Calculations on A15 tungsten (under uniaxial strain of -1.5% in the [110] direction, other dimensions fixed) with PET-OMat-S (machine-learned potential) yield a strain energy per atom of 5.290 meV/atom and an applied uniaxial stress (σ > 0 for tension) of -7.009 GPa.

With PET-MAD-S 1.6 (machine-learned potential), we obtain for a nanosheet of S4Se2Sn3 (in-plane strain: +0.75%, biaxial) a strain energy per atom of 1.304 meV/atom and a mean in-plane 2D stress (positive = tensile) of 0.684 N/m.

With r2SCAN, we obtain for Ni5Ag3In4 (P3m1) (+4.5% uniaxial strain along [11-20]) (remark: doubtful) a strain energy per atom of 3.629 meV/atom.

Calculations on orthorhombic As2FePdSr (F222, no. 22) (+1.6% strain applied along the [001] axis) with PET-OMat-S (machine-learned potential) yield a strain energy per atom of 0.252 meV/atom and an applied uniaxial stress (σ > 0 for tension) of 0.210 GPa.

Calculations on tetragonal Sb4Sc2Zn (P-4m2, no. 115) (under biaxial strain of +1.6% in the (001) plane, other dimensions fixed) with PET-MAD-S 1.6 (machine-learned potential) yield a strain energy per atom of 6.463 meV/atom and a mean in-plane stress σ∥ (positive = tensile) of 2.582 GPa.

Calculations on rhombohedral CdPb6STe6 (R3m, no. 160) ((0001) plane strained biaxially by +0.5%) with GFN1-xTB (tight binding) yield a strain energy per atom of 0.326 meV/atom and a mean in-plane stress σ∥ (positive = tensile) of 0.376 GPa.

Calculations on L12 TiAl3 (Pm-3m) (-1% uniaxial strain along [110]) with EAM (force field) yield a strain energy per atom of 0.864 meV/atom and an applied uniaxial stress (σ > 0 for tension) of -1.701 GPa.

Calculations on orthorhombic Al2Cu2InSc2Sn (Cmmm, no. 65) ((100) plane strained biaxially by +2.25%) with r2SCAN (remark: doubtful) yield a strain energy per atom of 8.414 meV/atom.